DFT results

| Compound | Space group | System | Method | Remark | Result |
|---|---|---|---|---|---|
| HfTi₂SrO₆ | P4/mmm | - | PBE | - | mean atomic volume 11.7 Å3/atom |
| MoLu₂N₂O₂ | P6̄m2 | at 2.5 GPa | r2SCAN | - | net spin moment 0.15 μB/atom |
| Sn4S5Se3 | Pm | Pm order with 50% unlike pairs | r²SCAN+D3(BJ) | doubtful | electron band mass 0.36 m₀ |
| Sr3Mn2O6 | R-3c | - | PBE+U | - | mean atomic volume 13.8 Å3/atom |